DFT results

Formula	Symmetry	Theory	Remark	Total magnetic moment per atom [Bohr magnetons per atom]
Cu₂LaO₄	C2/c	r2SCAN+U+rVV10	the magnetic order is undecided	0.14